Computed values

When the reaction O-H* + Hf(NMe2)4 → O-Hf(NMe2)3* + HNMe2 (Hf(NMe2)4 = tetrakis(dimethylamido)hafnium) at a full inhibitor layer of aniline (bound by aniline + OH* → C6H6N* + H2O; 2.7 per nm²) on a-TiO2 slab with 4.1 surface OH per nm² (1.46 nm² cell, gas at 10 Pa) is calculated with transition-state theory on optB88-vdW//r2SCAN+rVV10 (remark: not checked against measurements; a surface atom is drawn up, over an unknown barrier; one patch of a glass that a learned potential made; with estimated vibrations), the log₁₀ of the net reaction rate per surface site (s⁻¹) at 150 °C, side reactions ignored is -1.5, the log₁₀ of the net reaction rate per surface site (s⁻¹) at 250 °C, side reactions ignored is 2.2 and the log₁₀ of the net reaction rate per surface site (s⁻¹) at 350 °C, side reactions ignored is 3.7.

We ran DFT-HSE06 on polar Pca2₁ ZrO2 with cation-site Sc and anion-site F fractions of 12.5% and 6.25% respectively (stress-free, one quasi-random Zr28Sc4O60F4 cell, single domain, axis 1 the long one and 3 along the polarization as counted from fluorite) (remark: not checked against measurements) and found that its C11 is 338 GPa, its C22 is 382 GPa, its C33 is 383 GPa, its C23 is 125 GPa, its C13 is 91 GPa and its C12 is 126 GPa.

When wurtzite AlN with a V_Al–O_N pair at the 180° (21-30) domain boundary (an IDB* with a kink every 2½ cells, whose step moves those kinks, charge -2, defect at (0.333, 0.667, 0) and (0.333, 0.667, -0.5) of the non-polar parent's cell, one defect per 82 Å² of wall) is calculated with r2SCAN on r2SCAN+rVV10 geometries (remark: not checked against measurements), the DW migration barrier, defect-free, same wall area is 1.027 eV.

When a Zn atom (bonded to 4 O; 2.37 Å from the defect) at interstitial H (charge -1; as a hydroxyl; nearest metals Zn at 2.4 Å, Zn at 2.4 Å, Ga at 2.5 Å, In at 2.9 Å and Ga at 2.9 Å) in InGaZnO4 (amorphous, low density, 5.53 g/cm³) is calculated with DFT-r2SCAN (remark: not checked against measurements; a learned potential made the glass; metals trap two of the electrons, and in HSE06 such forms are almost never as stable as charge +1; includes a lasting rearrangement of the glass; without the cell's charged background, about 0.2 eV higher per unit of positive charge; with the core hole its sign may differ), the Zn 1s XPS binding energy shift (initial-state approximation) referenced to the mean of all Zn sites in the defect-free film is -0.08 eV and the change in the atom's initial-state Zn 1s binding energy on introducing the defect is -0.48 eV.